{"compound": "gas-phase reaction e + AlH(SiH3) → SiH3⁺ + AlH + 2e", "method": "r2SCAN-D4//ωB97X-D3(BJ)", "remark": "not checked against measurements", "thermochemical onset at 0 K [eV]": 10.07}